Computed values

V_In× in monoclinic InGa3NAs3 (Pm, #6) (32-atom cell, μi = μi(pure element)) was studied in PET-MAD-S 1.6 (machine-learned potential), where its formation energy E_f equals 2.16 eV. Within PET-OMat-S (machine-learned potential), V_Ti× (next to 6 Rh and 8 Ti) in orthorhombic Ti2Rh (Cmcm, #63) (Ti-rich case, periodic cell with 36 atoms) is found to have a formation energy E_f of 2.17 eV. V_Ti× in tetragonal Ti2FeIr2CuAl2 (P-4m2, #115) (32-atom cell, μi = μi(pure element)) was studied in HSE (remark: doubtful: it includes the strain energy of another functional's geometry), where its formation energy E_f equals 3.73 eV. A neutral Pd vacancy (site 2 of 5) in MgVPd14 (P4/mmm) (32-atom cell, from the pure elements) was studied in r²SCAN, where its formation energy E_f equals 1.19 eV. Within r²SCAN, Te_Si× (4-fold site) in a sheet of disilicon tritelluride (Si-rich case, periodic cell with 30 atoms) (remark: doubtful) is found to have a formation energy E_f of 1.36 eV. Ag_La× in tetragonal La2Ag3InAl4 (P-4m2, #115) (30-atom cell, μi = μi(pure element)) was studied in PET-OMAD-S (machine-learned potential), where its formation energy E_f equals 2.95 eV. Within r²SCAN+rVV10, Au_In× in trigonal Ca3AuIn3Ge2 (P31m, #157) (27-atom cell, μi = μi(pure element)) (remark: doubtful: it includes the strain energy of another functional's geometry) is found to have a formation energy E_f of -0.04 eV. Within HSE, a neutral Ga vacancy in AuGa2Se4 (P-42m) (28-atom cell, from the pure elements) (remark: doubtful: it includes the strain energy of another functional's geometry) is found to have a formation energy E_f of 2.35 eV. Within LDA, a neutral In-on-P antisite (next to 1 P) in InGaP2 (R-3m) (32-atom cell, from the pure elements) (remark: doubtful: it includes the strain energy of another functional's geometry) is found to have a formation energy E_f of 1.19 eV. Within GGA-PBEsol, Ni_Si× (site 1 of 3) in tetragonal Ca2Pt3NiSi4 (P-4m2, #115) (30-atom cell, μi = μi(pure element)) is found to have a formation energy E_f of 1.08 eV. V_Ti× (site 2 of 3) in rhombohedral Ti4Pt3 (R-3, #148) (Ti-rich case, periodic cell with 28 atoms) was studied in HSE (remark: doubtful: it includes the strain energy of another functional's geometry), where its formation energy E_f equals 1.56 eV. Sr_i× in hexagonal Sr3RhN3 (P63/m, #176) (28-atom cell, μi = μi(pure element)) was studied in GGA-PBEsol, where its formation energy E_f equals 1.42 eV. He_i× in tetragonal La14AlSn (P4/mmm, #123) (32-atom cell, μi = μi(pure element)) was studied in GGA-PBEsol, where its formation energy E_f equals 1.41 eV. Within r²SCAN, V_N× (site 1 of 2) in hexagonal ditantalum nitride (P-31m, #162) (N-rich case, periodic cell with 27 atoms) is found to have a formation energy E_f of 3.48 eV. Zr_i× in monoclinic ZrVSi2O7 (C2, #5) (33-atom cell, μi = μi(pure element)) was studied in r²SCAN, where its formation energy E_f equals 4.04 eV. Y_i× in tetragonal Y2TaNbSi2 (P-4m2, #115) (24-atom cell, μi = μi(pure element)) was studied in MACE-MPA-0 (machine-learned potential), where its formation energy E_f equals 3.99 eV. Within PET-OMAD-S (machine-learned potential), a neutral Ag interstitial in SrAg6Zn6 (C2/m) (26-atom cell, from the pure elements) is found to have a formation energy E_f of 1.91 eV. Within GGA-PBEsol, V_Ca× in cubic calcium pyroantimonate (Fd-3m, #227) (44-atom cell, μi = μi(pure element)) is found to have a formation energy E_f of 9.26 eV. V_O× (next to 2 In) in tetragonal Ba2InO3Br (P4/nmm, #129) (28-atom cell, μi = μi(pure element)) was studied in GGA-PBEsol, where its formation energy E_f equals 3.94 eV. Within MS1, a neutral Hg vacancy in Sn2HgS3 (I4/mmm) (30-atom cell, from the pure elements) (remark: doubtful: it includes the strain energy of another functional's geometry) is found to have a formation energy E_f of -0.45 eV. V_Hg× (site 4 of 5) in trigonal CdHg5Te6 (P3m1, #156) (36-atom cell, μi = μi(pure element)) was studied in LDA (remark: doubtful: it includes the strain energy of another functional's geometry), where its formation energy E_f equals 1.92 eV. A neutral Ta vacancy (11-fold site) in a sheet of Ta2Te3 (30-atom cell, Ta-rich) was studied in MS-PBEl (remark: doubtful: it includes the strain energy of another functional's geometry), where its formation energy E_f equals 1.39 eV. Cu_In× in monoclinic ScCu9In2 (C2/m, #12) (36-atom cell, μi = μi(pure element)) was studied in HSE (remark: doubtful: it includes the strain energy of another functional's geometry), where its formation energy E_f equals 0.45 eV. O_i× in monoclinic Sr2CuP2O8 (C2/m, #12) (26-atom cell, μi = μi(pure element)) was studied in r²SCAN (remark: not the ground state), where its formation energy E_f equals 1.74 eV.